Computed values

Q: What does HSE give for the Σ9 (771)/(-5-57)[1-10] asymmetric tilt grain boundary in diamond-cubic Ge (remark: from thin grains and few k-points, so it can be tenths of an eV off; the two grains' band edges are offset, which narrows the gap; a lower structure may exist)?
A: The computed band gap is 0.00 eV.

Q: What does HSE give for the Σ5 (430)/(100)[001] asymmetric tilt grain boundary in diamond-cubic C (remark: from thin grains and few k-points, so it can be tenths of an eV off)?
A: The computed band gap is 5.13 eV, the highest occupied level relative to the bulk valence band maximum is -0.27 eV and the lowest empty level relative to the bulk conduction band minimum is -0.48 eV.

Q: What does r²SCAN give for cleavage fracture on (210) planes in cubic Si [Fd-3m, #227] (interlayer spacing 0.61 Å at the cleavage plane) (remark: on a k-mesh that may miss the band edges)?
A: The computed band gap (at a rigid opening of 0.15 Å) is 0.75 eV, the computed band gap (at a rigid opening of 0.3 Å) is 0.67 eV, the computed band gap (at a rigid opening of 0.45 Å) is 0.53 eV, the computed band gap (at a rigid opening of 0.6 Å) is 0.36 eV, the computed band gap (at a rigid opening of 0.8 Å) is 0.10 eV and the computed band gap (at a rigid opening of 1.05 Å) is 0.00 eV.